LaZnIn (space group C2/m, monoclinic) was studied in BEEF-vdW, where its volume equals 26.3 Å³ per atom.
An Al(Ga) center (4-fold site) in Y2Ir4NiGa3 (space group C222, orthorhombic) (substituted fraction x = 1/9) was studied in hybrid DFT (HSE06) (remark: doubtful: it includes the strain energy of another functional's geometry), where its substitution energy equals -0.49 eV.
Al substituting for S (3-fold site) in Sb2AsS2 (space group C2/m) (8.33% Al) was studied in rVV10, where its lattice constant a equals 11.18 Å, its lattice constant b equals 4.064 Å, its lattice constant c equals 12.70 Å, its mean distance from the doped site to its 3 nearest neighbours equals 2.796 Å and its change in volume per atom equals 0.639 %.
Within r2SCAN+rVV10, a (110) slab of Sc2NiAg (space group P4/mmm, tetragonal) (t_film = 9.0 Å) is found to have a work function of 3.50 eV.
Cu3AgHg2Si2Se4Te4 (space group C2) was studied in DFT (r2SCAN), where its median energy of the optical transitions equals 3.323 eV and its energy of mixing from Cu2HgSiSe2Te2 and Ag2HgSiSe2Te2 in the Aem2 structure equals 12.33 meV/atom.
Within LAK, Ta3Ir5 (space group Pbam) (remark: doubtful: it includes the strain energy of another functional's geometry) is found to have a formation energy of -0.70 eV per atom.
A (110) slab of TiPdCuIn (space group F-43m, cubic) (t_film = 8.9 Å) was studied in DFT (r2SCAN), where its surface energy equals 1.55 J/m².
A (010) slab of YAgSi (space group Pnma, orthorhombic) (t_film = 8.3 Å) was studied in DFT (r2SCAN), where its work function equals 3.80 eV.
Within HISS, Nb3MoS7Se (space group R3m, rhombohedral) is found to have a density of states within about 0.4 eV of the Fermi level of 0.471 states/eV per atom.
Within BEEF-vdW, a 2D slab of PtPdTe3Se is found to have a density of states within about 0.4 eV of the Fermi level of 0.501 states/eV per atom.
Ba3Nb2S7 (space group I4/mmm) was studied in DFT-PBEsol, where its density of states within about 0.4 eV of the Fermi level equals 0.260 states/eV per atom.
K2NiF4-type C2S (space group I4/mmm, tetragonal) was studied in AK13, where its calculated widest gap near the Fermi level equals 5.782 eV and its calculated gap between filled and empty levels equals 5.782 eV.
Within hybrid DFT (HSE06), a Mn(Ti) center (3-fold site) in Hf2Ti3N4 (space group P-3m1, trigonal) (substituted fraction x = 1/12) is found to have a substitution energy of 1.76 eV.
Pt6CuAgZn (space group Fmm2) was studied in DFT (LDA), where its density of states within about 0.4 eV of the Fermi level equals 0.898 states/eV per atom.
VMo2 (space group Cmcm) was studied in OFR2, where its density of states within about 0.2 eV of the Fermi level equals 0.540 states/eV per atom.
Within hybrid DFT (HSE06), a Cd(Zn) center in In2MnZnF6 (space group Fm-3m, cubic) (substituted fraction x = 1/4) (remark: doubtful: the cells may differ in a second way, such as a distortion that only some of them made, so their differences needn't come from the stated change) is found to have a calculated widest gap near the Fermi level of 3.476 eV and a calculated gap between filled and empty levels of 3.476 eV.
A (100) slab of CdSn4Te5 (space group I4, tetragonal) (t_film = 9.8 Å) was studied in HISS, where its calculated band gap equals 0.50 eV.
Within DFT (r2SCAN), MgHgZn2Se4 (space group Cm) is found to have a bulk modulus of 56 GPa.
Within r2SCAN+SOC, a Sn(Sb) center in ordered SrPd2P1.5Sb0.5 (space group P-4m2, tetragonal) (substituted fraction x = 1/4) is found to have a density of states within about 0.4 eV of the Fermi level of 0.479 states/eV per atom.
Within PET-MAD-S 1.6 (machine-learned potential), Y2Se3 (yttrium sesquiselenide) (space group Fddd, orthorhombic) is found to have a volume of 28.9 Å³ per atom.
A Ni(Ir) center in NaBaIrH6 (space group F-43m, cubic) (substituted fraction x = 1/4) was studied in BLYP (remark: doubtful: the moment doesn't fit the electron count, so bands are partly filled on this k-mesh), where its net spin moment of the cell equals 0.849 μB and its largest spin moment on one atom equals 0.313 μB.
The (010) surface of KSnH (space group P21/m) (13.7 Å film) was studied in DFT-PBEsol, where its surface energy equals 0.47 J/m².
Within DFT (r2SCAN), a neutral V(Sr) center (site 1 of 2) in LiSr3Ru2O9 (space group P-3, trigonal) (45-atom host supercell) is found to have a density of states within about 0.4 eV of the Fermi level of 0.541 states/eV per atom.
NiAgZn4 (space group C2/m, monoclinic) was studied in PET-OMat-S (machine-learned potential), where its formation energy equals -0.10 eV per atom.